{"formula": "Rb₂Mo₃Se₇ (rubidium molybdenum selenide)", "sg": "P321, #150", "xc": "DFT-r2SCAN", "magnetization M [μB per atom]": 0.00}
{"formula": "LiScS₂ (lithium scandium sulfide)", "sg": "I4₁/amd, #141", "xc": "DFT-PBE", "V/N [Å^3/atom]": 17.9}
{"formula": "CoMnS₂ (cobalt manganese sulfide)", "sg": "R3m, #160", "case": "element: Co", "xc": "r2SCAN+U+V (U and V by linear response)", "maximum atomic moment m_max within r²SCAN+U+V [μB]": 4.31}
{"formula": "Cs-Pd-Tl-Pb compound CsPd₃Tl₂Pb₃", "sg": "P3m1, #156", "xc": "DFT-r2SCAN", "calculated density [g/cm3]": 9.08, "cohesive energy per atom [eV per atom]": 3.08, "density of states at the Fermi level [per eV per atom]": 0.745}